Computed values

| Crystal | Symmetry | System | Functional | Mean outward shift of the defect site's first shell of neighbours [Å] | Largest shift of a host atom [Å] |
|---|---|---|---|---|---|
| LuCu5 | F-43m | neutral Lu vacancy, 24-atom cell | r²SCAN | -0.036 | 0.041 |